DFT results

According to WC, Ga2Al2BP5 (Cm) has a median optical transition energy of 4.553 eV.
At the r²SCAN+rVV10 level, Hf replacing Zr in ZrTeSe4 (P2/m) (1-in-4 replacement) shows a median optical transition energy of 2.742 eV.
According to r2SCAN, ordered Mg0.5Cd0.5HfTiO5 (Cm) has a median optical transition energy of 7.782 eV and a mixing energy relative to MgHfTiO5 and CdHfTiO5 in the Cmc21 structure of 4.331 meV/atom.
According to r2SCAN, SrYCuSTe2 (Cmcm) has a median optical transition energy of 4.621 eV.